First-principles data

Crystal  System  Theory  Remark  Result
solution-phase equilibrium H2PO4⁻ + [Mg(H2O)6]²⁺ ⇌ [Mg(H2PO4)(H2O)5]⁺ + H2O (solvent: water)  ligand, in any protonation state: phosphate  ωB97M-V/SMD//B3LYP-D4 with no outer waters  this method missed its lab check; the method's mean absolute error on like measurements is 8.1 log units  lg K for complex formation at 25 °C 4.0; standard Gibbs free energy of reaction at 25 °C -23.0 kJ mol⁻¹
the aqueous equilibrium [Fe(H2O)6]³⁺ + CH3S⁻ ⇌ [Fe(CH3S)(H2O)5]²⁺ + H2O  ligand, in any protonation state: methanethiolate  r²SCAN-D4/SMD//B3LYP-D4 with no outer waters  the same calculation in ωB97M-V/SMD missed its lab check; the method's mean absolute error on like measurements is 8.8 log units; a ligand is largely a radical, so the oxidation state is only formal  lg K for complex formation at 25 °C 32.1